{"formula": "a-HfO2 with OH coverage of 6.7 nm⁻²", "case": "C atom (bonded to 3 H and C; one of 4 alike) of intact adsorbed Si(OEt)4, at a coverage of 0.84/nm²", "xc": "HSE06 ΔSCF on r²SCAN+rVV10 geometries", "remark": "its lab check passed, but had no case like this; one small patch, and a learned potential made the glass; a bond of the surface opens", "C 1s BE (vs. E_vac of the adsorbate-free surface, one-point calibration to experiment) [eV]": 289.75}
{"formula": "(101) surface of α-cristobalite SiO2 with a single-silanol density of 4.9 nm⁻²", "case": "C atom (in C8H21HfN2O; bonded to 3 H and C; one of 4 alike) of the adsorbed product of the step O-Hf(NEt2)3* + H2O → O-Hf(NEt2)2(OH)* + HNEt2 (earlier: Hf(NEt2)4 binds at O-H and loses NEt2 as HNEt2), at a coverage of 0.61/nm²", "xc": "r²SCAN ΔSCF on r²SCAN+rVV10 geometries", "remark": "its lab check passed, but had no case like this; the product may have lower forms", "C 1s BE (vs. E_vac of the adsorbate-free surface, one-point calibration to experiment) [eV]": 289.94}
{"formula": "Ru(0001)-p(2×2)-O (θ = 1/4, hcp sites)", "case": "C atom (bonded to 2 H and 2 C; one of 2 alike) of intact adsorbed BuSH, at a coverage of 0.99/nm²", "xc": "RPBE ΔSCF on r²SCAN+rVV10 geometries", "remark": "its lab check passed, but had no case like this; the hole is probably overscreened in this small cell", "BE(C 1s) relative to the Fermi edge with single-line experimental calibration [eV]": 284.81}